Calculated properties

compound & system & theory & remark & C_Q (e²qQ/h) of ¹¹⁵In [MHz] \\
\hline
low-density amorphous InGaZnO$_{4}$ (5.24 g/cm³) & In atom (bonded to 4 O; to 5 O without the defect; 3.24 Å from the defect) at interstitial H (charge -1; as a hydroxyl; nearest metals Zn at 2.7 Å, In at 2.7 Å, Ga at 3.0 Å, Ga at 3.1 Å and In at 3.2 Å) & HSE06 on r2SCAN geometries & such values missed their lab check, which had only other elements; a learned potential made the glass; metals trap two of the electrons, and in HSE06 such forms are almost never as stable as charge +1; includes a lasting rearrangement of the glass & -182 \\